Simulation summary

aqueous [Au(C2H4NO2)(OH)]⁻, linear, singlet, ligand bound by 1 amine N; ligand, in any protonation state: glycinate by ωB97M-V/SMD//B3LYP-D4 with 12 explicit outer waters => total IAO charge on the outer water molecules -0.48 e
dication [Ce(C5HF6O2)(H2O)6]²⁺ in water, square antiprismatic, doublet, ligand bound by 2 carbonyl O; ligand, in any protonation state: hexafluoroacetylacetonate by ωB97M-V/SMD//B3LYP-D4 with 12 explicit outer waters => total IAO charge on the outer water molecules 0.60 e
aqueous [TiO(C9H6NO)(OH)3]²⁻, octahedral, singlet, ligand bound by 1 phenolic O and 1 ring N; ligand, in any protonation state: 8-hydroxyquinolinate by ωB97M-V/SMD//B3LYP-D4 with 12 explicit outer waters => total IAO charge on the outer water molecules -0.75 e
[Cu(C6H5O)(H2O)2](aq), T-shaped, singlet, ligand bound by 1 phenolic O; ligand, in any protonation state: phenolate by ωB97M-V/SMD//B3LYP-D4 with 12 explicit outer waters => total IAO charge on the outer water molecules 0.02 e